Bi1 K2 S2 Sb1 Se2 (Cm); TM (remark: doubtful: it includes the strain energy of another functional's geometry); energy of mixing ΔE<sub>mix</sub> (reference states: KBiSSe and KSbSSe, both in space group Cm): 2.297 meV per atom